First-principles data

3C-SiC (F-43m), B on C's site
functional: r2SCAN with HSE06 band edges + a polaron self-interaction correction
remark: may be too deep; this method missed its lab check
transition level above valence band (0/-1): 0.79 eV
transition level below conduction band (0/-1): 1.44 eV
experimental value: SiC (3C, F-43m): defect level above the valence band = 0.3 eV (for B, acceptor, shallow level)

Chevrel phase LuMo6S8, r2SCAN-relaxed structure
functional: r2SCAN + Boltzmann transport with a constant relaxation time
remark: this method missed its lab check on Hall coefficients for a constant mean free path; so anisotropic that a polycrystal's value can lie far from the mean
ordinary weak-field Hall coefficient at 295 K (negative if electron-like) (field along a): 13.9 ×10⁻¹⁰ m³/C
ordinary weak-field Hall coefficient at 295 K (negative if electron-like) (field along c): 53.1 ×10⁻¹⁰ m³/C
ordinary weak-field Hall coefficient at 295 K (negative if electron-like) (averaged over directions): 27.0 ×10⁻¹⁰ m³/C